Compound, Space group, System, Theory, Remark, Result
Ba2GaNbO6, P4/mmm, -2.4% uniaxial strain along [100], DFT-LDA, doubtful, electron effective mass 0.40 m_e
Sc4RhAg3, #123, -, rev-vdW-DF2, doubtful: it includes the strain energy of another functional's geometry, formation energy -0.47 eV/atom
cubic perovskite PbVO3, -, with the lattice vectors of BaVO3, SCAN, -, density of states within about 0.2 eV of the Fermi level 0.340 states/eV per atom; spin polarisation near the Fermi level 100 %; largest spin moment on one atom 1.066 μB
Ba2Ag2Zn4GaPb, #5, uniaxially strained by -2.4% along [010], r²SCAN, -, computed band gap 0.00 eV